DFT results

Ag8MgAs7Se16 [P-1] by r2SCANh -> volume 22.8 Å³/atom
silver cadmium indium sulfide AgCdInS3 [Cm] by r2SCAN -> calculated minimum direct band gap 0.60 eV
Ru-In compound RuIn3 [P42/mnm] by r2SCAN+rVV10 -> shear elastic modulus 55 GPa, Young's modulus E 140 GPa
titanium antimonide Ti5Sb3 [P63/mcm] by r2SCAN -> ΔHf -0.54 eV/atom
Nb3W2B6 [Cmmm], (131) surface by r2SCAN -> E_vac − EF 4.46 eV
magnesium gallium aluminum oxide MgGaAlO4 [P4122], magnesium-on-aluminum antisite defect by r2SCAN, against HSE06's band edges -> acceptor ionization energy 1.58 eV, energy separation between the deepest defect level and the nearest band edge 1.58 eV
Ca2MnAlO5 [Ima2], (110) surface by r2SCAN -> specific surface energy 1.31 J m⁻²
scandium gallium sulfide Sc6GaS4 [Cmcm] by r2SCAN+rVV10 -> net magnetization 0.00 Bohr magnetons per atom
magnesium cadmium zinc sulfide Mg3CdZn12S16 [I-43m], (100) slab by r2SCAN -> specific surface energy 1.13 J m⁻²
barium vanadium oxide Ba3VO5 [P4/ncc] by r2SCAN+U -> density ρ 5.69 g/cm3, E_compound − E_competing phases -11 meV/atom
Ni-Cu-Al compound Ni6CuAl [P4/mmm] by r2SCAN+rVV10 -> shear elastic modulus 92 GPa, Young's modulus E 241 GPa
Tl6Si2O7 [P-3] by DD-r2SCANH with spin-orbit coupling -> calculated band-gap energy 2.48 eV
Sc-Pt compound Sc6Pt5 [I4/mmm] by r2SCAN+rVV10 -> density ρ 10.38 g/cm3, E_compound − E_competing phases 52 meV/atom, cohesive energy per atom 6.25 eV/atom, density of states at the Fermi level 0.57 per eV per atom
Ca-Pd-In compound Ca2PdIn8 [P4/mmm] by BEEF-vdW -> calculated band-gap energy 0.00 eV
Na2Cu2ThS4 [C2/m] by HSE06 -> calculated minimum direct band gap 1.85 eV
Zr2NbC3 [Pnma] by r2SCAN -> volume 12.4 Å³/atom
zirconium aluminum carbide Zr4AlC3 [P63/mmc] by revTPSS -> density ρ 5.87 g/cm3, density of states at the Fermi level 0.20 per eV per atom
magnesium mercury telluride Mg3HgTe4 [I-42m] by the study of doping limits (r2SCAN, against HSE06's band edges) -> p-type pinning energy relative to the VBM 0.28 eV, n-type doping limit below the conduction band minimum 0.23 eV, doping limit (lesser of n-type and p-type) 0.23 eV
strontium copper fluoride SrCuF4 [I4/mcm], (112) slab by r2SCAN+U+rVV10 -> specific surface energy 0.70 J m⁻²
Mg3TeSe2 [Cmc21], (110) slab by r2SCAN+rVV10 -> specific surface energy 0.52 J m⁻²
K2MnO4 [Pnma] by r2SCAN+U -> incompressibility 31 GPa
copper chromium fluoride CuCrF6 [R-3] by r2SCAN+U -> elongation of the crystal's equilibrium form 1.12, flatness of the equilibrium crystal habit 1, Wulff area fraction of the main facet family 96 %, weighted surface energy γ̄ (Wulff shape) 0.42 J m⁻², energy of formation for a particle 5 nanometres in size -2.337 eV/atom, Wadell sphericity of the Wulff polyhedron 0.82
bismuth aluminum oxide BiAlO3 [Pcca] by HSE06 -> calculated minimum direct band gap 3.53 eV, calculated band gap with SOC 3.24 eV
gold tin selenide AuSn3Se2 [I4/mmm] by r2SCAN+rVV10 -> net magnetization 0.00 Bohr magnetons per atom